Calculated properties

Q: What does r2SCAN give for B2 Ca1 Pd7 Sr2 (space group R-3m)?
A: The width of the hyperbolic frequency range is 0.00 eV and the mean interband ε″ (800–2500 nm) is 37.

Task: estimate the r2SCAN result for Ag5In4 (space group P-1).
Answer: width of the hyperbolic frequency range 0.00 eV and mean interband ε″ (800–2500 nm) 42

Task: estimate the r2SCAN result for Zr4CuZn (space group P4/mmm).
Answer: width of the hyperbolic frequency range 0.00 eV and mean interband ε″ (800–2500 nm) 38

Q: What does r2SCAN give for MgRh2P (space group Pnma)?
A: The width of the hyperbolic frequency range is 0.05 eV and the mean interband ε″ (800–2500 nm) is 29.

Q: What does r2SCAN give for Ba2Ge3Si (space group Fmmm)?
A: The width of the hyperbolic frequency range is 0.00 eV and the mean interband ε″ (800–2500 nm) is 34.

Q: What does r2SCAN give for Ag2Al (space group Cm)?
A: The width of the hyperbolic frequency range is 0.00 eV and the mean interband ε″ (800–2500 nm) is 36.

Task: estimate the r2SCAN result for Ge1 La1 N1 Ru1 (space group P4/nmm).
Answer: width of the hyperbolic frequency range 0.23 eV and mean interband ε″ (800–2500 nm) 16

Q: What does r2SCAN give for Bi1 Pt4 Sn3 Sr2 (space group P-4m2)?
A: The width of the hyperbolic frequency range is 0.00 eV and the mean interband ε″ (800–2500 nm) is 38.

Task: estimate the r2SCAN result for Ag1 Ca1 In2 (space group Cmcm).
Answer: width of the hyperbolic frequency range 0.00 eV and mean interband ε″ (800–2500 nm) 37

Task: estimate the r2SCAN+rVV10 result for Ag1 Ba2 Pd3 Sb4 (space group P-4m2).
Answer: width of the hyperbolic frequency range 0.00 eV and mean interband ε″ (800–2500 nm) 27

Q: What does r2SCAN give for Mg4 Pt4 Y3 (space group Immm)?
A: The width of the hyperbolic frequency range is 0.00 eV and the mean interband ε″ (800–2500 nm) is 45.

Task: estimate the r2SCAN result for Nb5 Ni6 Ta2 (space group R-3m).
Answer: width of the hyperbolic frequency range 0.00 eV and mean interband ε″ (800–2500 nm) 69

Q: What does r2SCAN give for Al1 Ru3 Y3 (space group Cmcm)?
A: The width of the hyperbolic frequency range is 0.00 eV and the mean interband ε″ (800–2500 nm) is 40.

Task: estimate the r2SCAN result for Ag2 Ba3 Pd2 Zn4 (space group P-3m1).
Answer: width of the hyperbolic frequency range 0.00 eV and mean interband ε″ (800–2500 nm) 26

Q: What does r2SCAN give for Ni1 Ta2 Zn3 (space group P63/mmc)?
A: The width of the hyperbolic frequency range is 0.00 eV and the mean interband ε″ (800–2500 nm) is 49.

Task: estimate the r2SCAN result for Ga7 Sr1 Zn5 (space group Imm2).
Answer: width of the hyperbolic frequency range 0.00 eV and mean interband ε″ (800–2500 nm) 102

Q: What does r2SCAN give for Rh1 Ta5 W4 (space group P4/mmm)?
A: The width of the hyperbolic frequency range is 0.00 eV and the mean interband ε″ (800–2500 nm) is 57.

Q: What does r2SCAN give for Co1 Se2 Ti6 (space group P-62m)?
A: The width of the hyperbolic frequency range is 0.00 eV and the mean interband ε″ (800–2500 nm) is 45.

Q: What does r2SCAN give for ZrTaB4 (space group P6/mmm)?
A: The width of the hyperbolic frequency range is 0.00 eV and the mean interband ε″ (800–2500 nm) is 26.

Q: What does r2SCAN give for Pt4 Ru1 Sc5 (space group P4/mmm)?
A: The width of the hyperbolic frequency range is 0.00 eV and the mean interband ε″ (800–2500 nm) is 28.

Q: What does r2SCAN give for Au1 Ni1 Sb4 (space group P21/c)?
A: The width of the hyperbolic frequency range is 0.00 eV and the mean interband ε″ (800–2500 nm) is 39.

Task: estimate the r2SCAN result for Al1 Ni2 Y1 (space group R-3m).
Answer: width of the hyperbolic frequency range 0.00 eV and mean interband ε″ (800–2500 nm) 23

Q: What does r2SCAN give for Sc2Pt3Cu2 (space group C2/m)?
A: The width of the hyperbolic frequency range is 0.00 eV and the mean interband ε″ (800–2500 nm) is 33.

Task: estimate the r2SCAN result for Au2 Bi1 Mg1 (space group P4/mmm).
Answer: width of the hyperbolic frequency range 0.00 eV and mean interband ε″ (800–2500 nm) 25